First-principles data

When thermal ALD of Rh on Rh(111) from Rh(Me-amd)(CO)2, then (CH3)2NNH2 (doses: 10 Pa for 2 s then 100 Pa for 10 s, with 5 s purges, Me-amd: N,N'-dimethylacetamidinate) is calculated with a mean-field microkinetic model on r2SCAN+rVV10//rev-vdW-DF2 (worse than guessing on published processes) (remark: this model missed its lab check; the model has no sink for the precursor's carbon, so any that stays limits growth; the slab's lower magnetic state isn't used; no growth of Rh, with solid C favoured; that may be false, as this functional puts deposition too far uphill), the net Rh loading per cycle at T = 200 °C is 0.00 atoms/nm².